Ba2Pd4Si3 (Cmce); r2SCAN meta-GGA; reflectance at 450 nm: 45 %; reflectance at 550 nm: 50 %; reflectance at 633 nm: 53 %; reflectance at 650 nm: 52 %
ZrAuZn (Immm); r2SCAN meta-GGA; real part of the relative permittivity at 633 nm: -6.8; imaginary relative permittivity (2nk) at 633 nm: 26
CeTi2O5 (P-1); r²SCAN+U; net magnetization: 0.00 μB/atom
Sn3AsTeS (P21/m); r²SCAN+rVV10; As 4p-band center vs. E_F (occupied states): -3.02 eV; 5s orbital population per Te atom (occupied states): 1.8; Te 5s-band center vs. E_F (occupied states): -11.41 eV; 5p orbital population per Te atom (occupied states): 4.3; Te 5p-band center vs. E_F (occupied states): -2.95 eV; 3p orbital population per S atom (occupied states): 4.6
Eu7Cl2F12 (P-6); r²SCAN shifted to the HSE06 gap; ordinary refractive index at 589 nm: 1.76; n (E ∥ c, λ = 589 nm): 1.77
Li3TaS4 (P-43m); r²SCAN+rVV10; E_coh (SOC): 4.41 eV/atom
C5H3CuN5O2 (C2/c); r²SCAN+rVV10; max. atomic-sphere spin moment m_s: 0.63 μ_B
BaMgB2O5 (C2); r2SCAN meta-GGA; elastic constant C11: 143 GPa; elastic constant C12: 28.9 GPa; elastic constant C13: 53.2 GPa; elastic constant C22: 174 GPa; elastic constant C23: 28.8 GPa; elastic constant C33: 57.3 GPa
K2Pt(NO2)4Br2 (potassium dibromotetranitroplatinate(IV)) (P21/c); r2SCAN meta-GGA; bulk modulus B: 19 GPa
Fe2Ge (P-62m); r2SCAN meta-GGA; mean Bader charge on iron atoms: 0.23 e; mean Bader charge on germanium atoms: -0.45 e
NaMnInCl6 (P42nm); HSE06 hybrid DFT; calculated band gap: 3.99 eV
FrTaCl6 (C2/c); HSE06 hybrid DFT; calculated min. direct gap: 4.06 eV; calculated band gap including spin-orbit coupling: 3.95 eV; calculated minimum direct band gap with spin-orbit coupling: 3.99 eV
Y3Pt4Si2 (C2/m); r2SCAN meta-GGA; Y 4d projected DOS at the Fermi level (states/eV per Y atom): 0.52; Pt 5d projected DOS at the Fermi level (states/eV per Pt atom): 0.20; Si 3p projected DOS at the Fermi level (states/eV per Si atom): 0.40
NH4AlBP2O8(OH) (P21/c); r²SCAN shifted to the HSE06 gap; RI (long-wavelength limit): 1.55; ε_∞: 2.41; index of refraction n for 589 nm light: 1.56; birefringence in the long-wavelength limit: 0.011; birefringence Δn at 589 nm: 0.012; Abbe coefficient: 94
Ta3Au (P4/mmm); r2SCAN meta-GGA; CIELAB lightness: 77; a* value: 6; CIELAB yellow-blue coordinate b*: 1; C* (CIELAB color): 6
CrMoO4 (I41md); HSE06 hybrid DFT; calculated min. direct gap: 1.84 eV